First-principles data

ZnZrN2 (R-3m) / DFT-HSE06 / calculated smallest direct band-gap energy E_g,dir 3.52 eV / crystallographic density D_x 6.80 g/cm³
BaPdSe (Cmcm) / r2SCANh / E_f -1.47 eV per atom
BaMg3GeN4 (I4/m) / DFT-HSE06 / calculated bandgap 3.22 eV
Mg3BeGa5(10-10) surface (P321) / DFT-r2SCAN / surface formation energy 0.95 J/m2
SrPdBN (P4/nmm) / DFT-r2SCAN / E_surf for the lowest-energy termination of the most easily formed face 0.64 J/m2
Pd3S (Cmcm) / r2SCAN-L / total magnetic moment per atom 0.00 μB/atom
Cd2GeTe4 (I-4), Cu interstitial defect / r2SCAN+rVV10 / relaxation volume of one Cu interstitial 19.1 Å3 / change in total cell magnetisation on addition of one copper atom 0.00 Bohr magnetons
SrO3 (Aea2), Rb on Sr's site / r2SCAN, against HSE06's band edges / depth of the defect's deepest level from the nearer band edge 1.45 eV / acceptor level above the VBM 1.45 eV / defect capture barrier E_b (classical) 0.72 eV / photon energy at the acceptor emission maximum 1.85 eV